First-principles data

Compound	Symmetry	Method	ΔEf [eV/atom]
NaLaSe2	Fd-3m	GGA-PBE	-1.75
Cs2AgScI6	Fm-3m	r2SCAN meta-GGA	-1.37
RbMn3O6	C2/c	r2SCAN+rVV10	-2.11
Lu2GeO5	Cmc2_1	HSE06 hybrid DFT	-2.89
VMo2N3	P3m1	r2SCAN meta-GGA	-0.78
Y2Rh6B	Fm-3m	GGA-PBE	-0.71
NdIr6B2C	I4/mmm	r2SCAN+rVV10	-0.32
HfTa2B7	P-1	r2SCAN meta-GGA	-0.77
Sr2TaMoO6	P4/mbm	r2SCAN meta-GGA	-2.95
Ba2TeCl3	I4/mmm	GGA-PBE	-2.24
SrZnOS (strontium zinc oxysulfide)	P6_3mc	r2SCAN meta-GGA	-2.06
LaMn2SiC	Cmcm	r2SCAN meta-GGA	-0.40
LaCl	R-3m	r2SCAN+rVV10	-1.82
RbLuTe2	P-3m1	r2SCAN+rVV10	-1.55
BiGeOsO6	P312	r2SCAN meta-GGA	-1.41
SrPtPb3	I4mm	r2SCAN meta-GGA	-0.47